Relaxed structures from a DFT study of Si on P's site at the Al core of the 30° Shockley partial in AlP (F-43m)

They can include metastable forms and reference structures, such as a clean host or a free molecule. Learned potentials proposed many of the starting structures, and made any amorphous part.

The defect in the dipole's cell (Al288P287Si, charge +2, net moment 1 μB), relaxed in r2SCAN:
576
Lattice="20.7067 -18.9869 0.9243 19.6401 18.9869 -0.847 0 0 15.4947" pbc="T T T"
P 12.065 9.074 -0.349
Al 27.738 9.884 -0.313
P 16.599 5.926 -0.186
P 23.317 5.924 -0.154
Al 18.838 6.709 -0.154
Al 25.536 6.726 -0.212
P 18.813 9.079 -0.177
P 25.515 9.088 -0.226
Al 14.316 9.861 -0.243
Al 21.049 9.865 -0.174
P 14.341 12.243 -0.231
Al 16.592 13.026 -0.161
Al 23.283 13.025 -0.179
P 21.159 2.759 -0.063
Al 16.667 3.559 -0.115
Al 23.378 3.557 -0.083
P 21.052 12.236 -0.149
P 16.655 15.404 -0.089
P 23.306 15.395 -0.11
Al 18.909 16.208 -0.062
P 12.535 -0.441 0.131
P 19.065 -0.394 0.069
P 25.902 -0.376 0.133
Al 14.698 0.405 0.051
Al 21.291 0.392 0.068
Al 28.13 0.509 0.147
P 16.969 -3.548 0.201
P 23.739 -3.542 0.225
Al 19.199 -2.761 0.178
Al 12.559 -2.814 0.274
Al 25.986 -2.756 0.284
P 28.295 -6.712 0.396
Al 10.36 -6.069 0.441
P 10.397 -3.746 0.45
P 30.559 -3.495 0.415
Al 30.541 -5.897 0.485
P 8.101 -6.752 0.563
Al 5.883 -2.792 0.675
Al 32.831 -2.778 0.742
P 5.928 -0.41 0.81
Al 3.772 0.431 0.91
P 33.132 -0.391 0.992
P 39.795 -0.402 0.997
Al 37.582 0.406 1.038
P 4.084 2.785 1.149
Al 6.362 3.55 1.222
P 6.417 5.921 1.328
Al 33.384 3.681 1.351
P 33.373 6.023 1.423
Al 31.185 0.719 1.501
P 31.142 3.011 1.541
Al 8.679 6.677 1.508
P 9.252 -0.589 1.61
P 11.03 2.713 1.613
Al 28.872 6.784 1.588
P 28.87 9.134 1.608
Al 10.94 9.879 1.568
Al 13.27 3.544 1.733
P 13.214 5.915 1.66
P 26.662 5.96 1.722
Al 15.461 6.706 1.737
P 15.445 9.081 1.707
Al 24.396 9.87 1.72
P 24.394 12.236 1.743
P 17.798 2.763 1.844
Al 26.694 3.599 1.795
P 19.964 5.92 1.792
Al 22.194 6.71 1.783
P 22.168 9.078 1.761
Al 17.69 9.865 1.756
P 17.705 12.241 1.779
Al 19.947 13.03 1.796
P 24.499 2.764 1.859
Al 20.03 3.552 1.861
P 19.998 15.404 1.869
Al 22.237 16.209 1.852
P 15.729 -0.395 2.042
P 22.44 -0.401 2.007
Al 11.36 0.385 1.986
Al 17.95 0.399 2.005
Al 24.658 0.399 2
P 18.092 -16.209 2.087
Al 20.332 -15.409 2.064
P 20.338 -3.552 2.121
Al 15.856 -2.763 2.141
Al 22.572 -2.769 2.136
P 20.392 -13.038 2.151
Al 22.635 -12.25 2.169
Al 15.965 -12.205 2.2
P 22.657 -9.877 2.204
P 15.952 -9.846 2.236
Al 18.186 -9.068 2.198
P 18.159 -6.702 2.189
P 24.899 -6.719 2.237
Al 20.394 -5.92 2.181
P 13.638 -3.565 2.232
P 27.139 -3.555 2.247
Al 24.902 -9.096 2.254
Al 13.679 -5.934 2.265
Al 27.144 -5.932 2.313
Al 9.225 -2.893 2.301
Si 29.29 -0.367 2.321
P 29.406 -9.92 2.397
Al 11.47 -9.093 2.365
P 11.456 -6.736 2.402
Al 29.416 -2.797 2.365
P 31.664 -6.715 2.452
Al 6.981 -5.974 2.513
Al 33.921 -5.951 2.621
P 6.998 -3.61 2.563
Al 7.24 0.397 2.62
P 33.971 -3.566 2.682
Al 36.245 -2.791 2.775
P 2.737 -0.402 2.855
Al 0.527 0.407 2.899
P 36.438 -0.414 2.95
Al 34.25 0.414 2.991
P 7.542 2.717 3.143
P 34.405 2.782 3.257
Al 32.241 6.764 3.385
Al 9.825 3.457 3.486
Al 29.962 3.699 3.514
P 9.818 5.851 3.473
P 29.994 6.034 3.509
P 12.065 9.071 3.528
Al 12.063 6.683 3.576
P 25.521 9.099 3.649
Al 14.313 9.865 3.633
Al 27.748 9.893 3.562
P 14.333 12.249 3.645
P 14.408 2.754 3.709
P 16.593 5.917 3.689
P 23.321 5.925 3.721
Al 18.834 6.705 3.721
Al 25.539 6.736 3.666
P 18.814 9.077 3.696
Al 21.051 9.868 3.701
P 21.064 12.242 3.723
Al 16.585 13.027 3.715
Al 23.298 13.036 3.695
P 21.161 2.759 3.809
P 27.786 2.831 3.751
Al 16.655 3.546 3.762
Al 23.378 3.558 3.791
P 16.637 15.404 3.79
P 23.355 15.413 3.761
Al 18.889 16.204 3.813
P 19.097 -0.4 3.936
Al 14.543 0.395 3.944
Al 21.313 0.394 3.933
P 21.426 -16.208 3.998
Al 16.998 -15.403 4.04
Al 23.678 -15.413 4.017
Al 19.209 -2.768 4.049
P 25.698 -0.418 3.99
P 17.042 -13.033 4.124
P 23.746 -13.043 4.109
Al 19.28 -12.242 4.097
P 19.29 -9.871 4.133
Al 21.53 -9.087 4.137
P 21.513 -6.716 4.126
Al 17.037 -5.926 4.129
P 16.984 -3.559 4.073
P 23.705 -3.566 4.095
Al 25.946 -2.785 4.14
P 12.282 -0.406 4.051
Al 27.842 0.473 4.053
Al 25.998 -12.264 4.18
P 26.028 -9.888 4.204
Al 14.83 -9.081 4.186
P 14.808 -6.718 4.185
Al 23.754 -5.938 4.158
Al 12.494 -2.771 4.153
P 12.601 -9.875 4.269
Al 28.279 -9.111 4.312
P 28.29 -6.724 4.273
Al 10.306 -5.91 4.324
P 30.58 -3.556 4.337
P 10.259 -3.506 4.338
P 8.095 -6.731 4.439
Al 30.544 -5.94 4.384
Al 5.957 -2.788 4.544
Al 32.84 -2.784 4.618
P 6.219 -0.412 4.636
Al 3.954 0.397 4.755
Al 30.858 0.539 4.775
P 33.011 -0.395 4.859
P 39.726 -0.405 4.88
Al 37.517 0.405 4.927
P 4.116 2.765 5.013
Al 6.381 3.538 5.078
Al 33.307 3.608 5.209
P 6.425 5.913 5.19
P 33.34 5.965 5.299
P 31.084 2.816 5.362
Al 8.683 6.675 5.377
P 10.987 2.684 5.513
P 13.204 5.897 5.538
Al 28.874 6.769 5.474
P 28.87 9.122 5.483
Al 10.943 9.869 5.451
Al 13.248 3.52 5.617
P 26.655 5.969 5.607
Al 15.453 6.696 5.61
P 15.443 9.073 5.577
P 22.166 9.075 5.635
Al 17.689 9.861 5.628
Al 24.394 9.866 5.596
P 17.707 12.237 5.648
P 24.389 12.23 5.622
P 17.802 2.761 5.715
P 24.486 2.762 5.743
Al 20.032 3.55 5.735
Al 26.675 3.613 5.677
P 19.965 5.918 5.665
Al 22.195 6.708 5.657
Al 19.949 13.029 5.665
P 20.003 15.404 5.73
Al 22.241 16.214 5.709
Al 17.96 0.396 5.847
Al 20.316 -15.41 5.941
P 15.745 -0.403 5.852
P 22.4 -0.41 5.906
P 29.077 -0.402 5.947
Al 24.605 0.395 5.911
P 18.073 -16.213 5.966
P 20.383 -13.04 6.026
Al 22.626 -12.248 6.044
P 20.326 -3.561 6.002
Al 15.855 -2.77 5.997
Al 22.559 -2.778 6.014
Al 15.935 -12.235 6.074
P 15.936 -9.87 6.116
P 22.65 -9.877 6.078
Al 18.172 -9.083 6.075
Al 24.897 -9.1 6.13
P 18.148 -6.715 6.07
P 24.89 -6.725 6.11
Al 13.681 -5.943 6.122
Al 20.384 -5.931 6.058
P 13.638 -3.576 6.064
P 27.098 -3.568 6.112
Al 11.241 0.376 6.07
Al 11.468 -9.103 6.206
P 11.457 -6.747 6.207
Al 27.135 -5.946 6.186
Al 29.336 -2.767 6.171
P 29.408 -9.923 6.269
P 31.672 -6.73 6.344
Al 6.977 -5.984 6.399
Al 9.198 -2.888 6.402
Al 33.92 -5.941 6.501
P 6.977 -3.625 6.475
P 33.963 -3.55 6.575
Al 36.233 -2.775 6.655
P 2.76 -0.395 6.656
Al 0.542 0.407 6.722
Al 7.119 0.418 6.708
P 36.341 -0.392 6.832
Al 34.12 0.445 6.878
P 7.504 2.752 7.039
P 9.208 -0.58 7.082
P 34.362 2.796 7.137
Al 29.983 3.597 7.349
P 9.81 5.864 7.35
Al 32.23 6.761 7.255
Al 9.802 3.476 7.374
P 30.007 5.961 7.372
P 12.069 9.069 7.406
Al 27.739 9.875 7.434
Al 12.061 6.683 7.453
Al 25.532 6.73 7.549
P 25.512 9.09 7.527
Al 14.317 9.863 7.504
P 14.342 12.246 7.514
P 14.433 2.757 7.58
P 27.802 2.788 7.6
Al 16.669 3.557 7.633
P 16.599 5.924 7.561
P 23.314 5.922 7.599
Al 18.839 6.707 7.595
P 18.813 9.077 7.569
Al 21.049 9.864 7.574
P 21.052 12.235 7.597
Al 16.593 13.03 7.584
Al 23.283 13.025 7.569
P 23.306 15.395 7.635
P 21.153 2.756 7.69
Al 23.372 3.555 7.674
P 16.653 15.408 7.651
Al 18.907 16.21 7.68
P 19.053 -0.4 7.821
P 25.767 -0.408 7.85
Al 14.701 0.403 7.8
Al 21.275 0.389 7.825
Al 27.959 0.44 7.832
P 21.434 -16.209 7.86
Al 16.969 -15.408 7.912
Al 23.686 -15.414 7.876
P 16.963 -3.556 7.949
Al 19.192 -2.768 7.926
P 12.537 -0.443 7.88
P 17.032 -13.039 7.997
P 23.75 -13.044 7.973
Al 26.005 -12.272 8.047
Al 19.272 -12.246 7.97
P 19.288 -9.876 8.007
Al 21.528 -9.09 8.012
P 21.513 -6.719 8
Al 17.022 -5.925 8.004
Al 23.753 -5.938 8.033
P 23.702 -3.565 7.97
Al 12.559 -2.816 8.021
Al 25.938 -2.779 8.016
P 12.58 -9.863 8.141
P 26.031 -9.892 8.075
Al 14.815 -9.081 8.06
P 14.79 -6.714 8.061
P 28.289 -6.718 8.145
Al 28.282 -9.11 8.185
Al 10.36 -6.072 8.189
Al 30.533 -5.899 8.239
P 10.398 -3.749 8.197
P 30.547 -3.491 8.165
P 8.102 -6.758 8.311
Al 5.883 -2.791 8.421
Al 32.823 -2.76 8.513
P 5.93 -0.409 8.555
P 39.771 -0.398 8.73
Al 3.773 0.432 8.651
P 33.014 -0.379 8.826
Al 37.548 0.404 8.761
P 4.086 2.785 8.894
Al 6.364 3.551 8.968
Al 33.327 3.642 9.115
P 6.418 5.923 9.075
P 33.351 5.992 9.174
P 31.092 2.93 9.311
Al 8.68 6.678 9.257
Al 28.881 6.755 9.325
P 28.873 9.112 9.349
Al 10.94 9.883 9.318
P 9.253 -0.59 9.357
P 11.03 2.713 9.361
P 13.216 5.913 9.409
Al 13.271 3.542 9.481
Al 26.707 3.577 9.55
P 19.963 5.919 9.542
P 26.668 5.941 9.471
Al 15.462 6.705 9.484
Al 22.194 6.709 9.535
P 15.447 9.08 9.452
P 22.167 9.078 9.51
Al 17.691 9.866 9.502
Al 24.395 9.872 9.471
P 17.707 12.241 9.522
P 24.393 12.238 9.492
Al 19.948 13.032 9.541
P 17.799 2.761 9.595
P 24.504 2.759 9.615
Al 20.031 3.55 9.616
P 20 15.406 9.61
Al 22.238 16.211 9.596
Al 11.36 0.384 9.733
Al 31.105 0.648 9.724
P 18.076 -16.213 9.825
Al 20.32 -15.412 9.805
P 15.73 -0.397 9.793
P 22.426 -0.407 9.768
P 29.047 -0.41 9.796
Al 17.952 0.397 9.761
Al 24.638 0.393 9.768
P 20.386 -13.041 9.896
Al 22.631 -12.253 9.915
Al 15.944 -12.222 9.948
Al 18.176 -9.078 9.946
P 18.152 -6.71 9.938
Al 20.387 -5.927 9.93
P 20.329 -3.558 9.871
Al 15.856 -2.765 9.89
Al 22.561 -2.775 9.889
P 15.941 -9.86 9.984
P 22.653 -9.88 9.951
Al 24.899 -9.099 10.001
P 24.892 -6.723 9.983
Al 13.677 -5.938 10.012
P 13.638 -3.568 9.979
P 27.099 -3.56 9.986
Al 9.225 -2.893 10.048
Al 29.342 -2.77 10.049
P 29.407 -9.917 10.145
Al 11.468 -9.102 10.109
P 11.455 -6.743 10.148
Al 27.136 -5.94 10.059
P 31.666 -6.707 10.201
Al 6.981 -5.973 10.258
P 6.998 -3.61 10.309
Al 33.926 -5.951 10.369
P 33.981 -3.569 10.432
Al 7.24 0.397 10.366
Al 36.254 -2.789 10.52
P 2.738 -0.4 10.593
Al 0.529 0.41 10.628
P 36.463 -0.414 10.695
Al 34.275 0.405 10.737
P 7.542 2.717 10.89
P 34.404 2.78 11.009
Al 32.243 6.769 11.133
Al 9.825 3.458 11.233
P 9.818 5.852 11.22
Al 29.995 3.707 11.272
P 29.997 6.042 11.263
Al 12.063 6.683 11.323
P 12.066 9.072 11.274
Al 27.749 9.89 11.299
P 16.593 5.917 11.436
Al 25.545 6.73 11.41
P 18.813 9.079 11.443
P 25.523 9.094 11.394
Al 14.316 9.861 11.378
Al 21.05 9.87 11.448
P 14.339 12.242 11.39
Al 23.297 13.039 11.442
P 14.408 2.753 11.457
P 27.838 2.783 11.482
Al 16.655 3.546 11.51
Al 23.388 3.554 11.547
P 23.326 5.923 11.47
Al 18.833 6.706 11.469
P 21.063 12.244 11.47
Al 16.59 13.024 11.461
P 16.647 15.4 11.531
P 23.353 15.416 11.507
P 21.169 2.759 11.563
Al 18.898 16.203 11.557
P 21.427 -16.206 11.735
P 19.107 -0.398 11.694
P 25.755 -0.409 11.736
Al 14.542 0.394 11.693
Al 21.327 0.394 11.702
Al 27.944 0.415 11.724
Al 16.994 -15.401 11.781
Al 23.679 -15.41 11.76
Al 19.281 -12.24 11.842
P 16.987 -3.557 11.822
P 23.706 -3.562 11.845
Al 19.212 -2.766 11.802
P 12.282 -0.407 11.799
P 17.043 -13.031 11.869
P 23.749 -13.039 11.854
Al 26.001 -12.258 11.927
P 19.292 -9.869 11.88
Al 14.832 -9.078 11.933
Al 21.532 -9.084 11.884
P 14.81 -6.716 11.933
P 21.515 -6.713 11.874
Al 17.038 -5.924 11.877
Al 23.757 -5.934 11.908
Al 12.494 -2.771 11.899
Al 25.943 -2.776 11.897
P 12.603 -9.871 12.016
P 26.033 -9.88 11.95
P 28.296 -6.706 12.017
P 30.568 -3.477 12.035
Al 28.284 -9.099 12.059
Al 10.307 -5.911 12.068
Al 30.542 -5.89 12.11
P 10.258 -3.506 12.084
P 8.096 -6.733 12.181
Al 5.955 -2.786 12.29
Al 32.86 -2.779 12.367
P 6.217 -0.411 12.381
Al 3.951 0.399 12.499
P 39.761 -0.407 12.619
P 33.162 -0.411 12.669
Al 37.565 0.411 12.655
Al 31.097 0.653 12.707
P 4.114 2.768 12.758
Al 6.381 3.54 12.825
P 6.426 5.916 12.937
Al 33.362 3.656 12.97
P 33.365 6.005 13.05
Al 8.683 6.679 13.123
P 31.137 2.933 13.171
Al 28.872 6.794 13.212
P 28.869 9.142 13.227
Al 10.942 9.883 13.188
P 10.985 2.684 13.26
P 13.203 5.897 13.285
P 26.669 5.954 13.342
P 15.443 9.072 13.326
Al 24.396 9.866 13.339
Al 13.246 3.52 13.364
Al 26.713 3.59 13.408
P 19.965 5.921 13.412
Al 15.453 6.696 13.358
Al 22.195 6.71 13.402
P 22.167 9.078 13.381
Al 17.688 9.861 13.376
P 17.707 12.237 13.396
P 24.389 12.231 13.367
Al 19.949 13.03 13.413
P 17.803 2.764 13.462
P 24.515 2.761 13.493
Al 20.033 3.553 13.482
P 20.003 15.405 13.48
Al 22.242 16.215 13.458
P 15.746 -0.401 13.6
Al 17.961 0.399 13.596
P 18.088 -16.205 13.702
Al 20.327 -15.403 13.683
Al 15.857 -2.767 13.745
P 22.459 -0.397 13.664
P 29.192 -0.343 13.658
Al 24.686 0.397 13.682
P 20.391 -13.033 13.771
Al 15.957 -12.213 13.822
Al 22.633 -12.24 13.79
P 22.659 -9.868 13.824
Al 18.184 -9.07 13.823
P 18.158 -6.703 13.817
Al 20.394 -5.92 13.807
P 13.64 -3.572 13.811
P 20.341 -3.55 13.752
Al 22.577 -2.767 13.771
Al 11.239 0.376 13.817
P 15.949 -9.851 13.864
Al 24.905 -9.087 13.878
P 24.905 -6.709 13.857
Al 13.683 -5.938 13.868
Al 27.151 -5.922 13.933
P 27.129 -3.537 13.858
Al 29.372 -2.724 13.919
P 29.408 -9.916 14.015
Al 11.47 -9.094 13.951
P 11.459 -6.739 13.953
P 31.669 -6.71 14.07
Al 6.977 -5.984 14.142
Al 9.197 -2.887 14.148
Al 33.926 -5.95 14.244
P 6.976 -3.625 14.221
P 33.981 -3.565 14.313
Al 36.253 -2.784 14.399
P 2.766 -0.394 14.406
Al 0.552 0.41 14.474
Al 7.115 0.418 14.455
P 36.461 -0.408 14.579
Al 34.286 0.455 14.612
P 9.206 -0.58 14.829
P 7.502 2.753 14.786
P 34.418 2.811 14.881
Al 32.249 6.796 15.003
Al 9.8 3.477 15.121
Al 30 3.706 15.113
P 9.809 5.866 15.095
P 30.011 6.046 15.126
Al 12.059 6.687 15.197
P 14.432 2.759 15.326
P 27.841 2.835 15.354
P 21.437 -16.206 15.607
Al 23.689 -15.412 15.624
Al 17.012 -15.391 15.659
P 17.054 -13.023 15.744
P 23.753 -13.041 15.72
Al 19.29 -12.234 15.717
P 21.529 -6.704 15.748
Al 26.006 -12.268 15.794
P 19.301 -9.863 15.754
P 26.034 -9.888 15.822
Al 14.826 -9.064 15.807
Al 21.54 -9.077 15.76
P 14.797 -6.7 15.809
Al 17.03 -5.916 15.751
Al 23.771 -5.919 15.782
P 12.589 -9.834 15.889
Al 28.284 -9.104 15.931
